Computed values

| formula | symmetry | functional | remark | alloy formation enthalpy from the P2/m parent compounds NbSnS4 and NbSnSe4 [meV atom⁻¹] |
|---|---|---|---|---|
| NbSnSe2S2 | P2/m, monoclinic | LAK | doubtful: it includes the strain energy of another functional's geometry | -2.994 |